Calculated properties

Crystal, Space group, System, Functional, Remark, γ_surf [J m⁻²]
delta-CsPbI3(010), -, slab thickness = 4.8 Å, PET-MAD-S 1.6 (machine-learned potential), -, 0.13
LaRuSi3(100), I4mm, slab thickness = 8.5 Å, PET-OMAD-S (machine-learned potential), -, 1.22
FeCo3(110), Pmmm, slab thickness = 8.0 Å, MACE-MPA-0 (machine-learned potential), -, 2.14
ordered Ga0.75Al0.25N(11-20), P3m1, slab thickness = 7.9 Å, DFT (PBEsol), -, 2.01
L10 NiCu(110), -, slab thickness = 10.5 Å, DFT (PBE), doubtful: it includes the strain energy of another functional's geometry, 1.88
FeTeS(010), Pmn21, slab thickness = 14.6 Å, DFT (PBE), doubtful, 1.10
Hf4ZrC5, C2/m, "(100) surface, 4.7 Å film", DFT (PBEsol), -, 4.35
H-LaBO3(010), P21/m, slab thickness = 7.7 Å, DFT (PBE), -, 0.99